Calculated properties

formula & system & method & remark & result \\
\hline
cyclo[CCHCHCHCH] adsorbed on Si-terminated C54-TiSi2(111) precovered with 2.2 Ti(Cp) per nm² & 1.82 nm² cell & rev-vdW-DF2 & - & minimum bond length from adsorbed-species carbon to surface silicon 1.86 Å; minimum bond length from adsorbed-species carbon to surface titanium 2.49 Å; longest intra-adsorbate C-C bond length 1.46 Å; C–H bond distance in the adsorbate 1.09 Å \\
an O vacancy in amorphous Ga-Zn oxide (Ga:Zn = 1:5) & 150-atom sample no. 1 & HISS & a learned potential made the glass; not checked against measurements & long-range diffusion barrier relative to the most stable site, q = +2 1.58 eV \\
vacuum-separated ZrO$_2$ (112) slab containing 8 cation planes and constructed from the tetragonal structure (space group P42/nmc) & indexed on a 3.6 × 3.6 × 5.2 Å cell, with 1 × (O replaced by NH) on each face per 37 Å² cell & HSE06 on r2SCAN+rVV10 geometries & not checked against measurements; it may have no barrier to the lower form; only metastable & specific surface energy (mean of both faces, relative to the crystal and free NH3 and H2O at 0 K) 1.99 J/m2; formation energy relative to bulk monoclinic P21/c and gas-phase NH$_3$ and H$_2$O at 0 K 669.8 meV per cation; substitution energy relative to the clean slab, per O replaced by NH, with NH$_3$ as reactant and H$_2$O as by-product (negative if exothermic) 0.897 eV \\
breakdown of CH₂CNC already adsorbed on ruthenium (0001) into CH₂C* and CN* & - & rev-vdW-DF2 & this method missed its lab check & transition-state energy relative to the adsorbed reactant 0.45 eV \\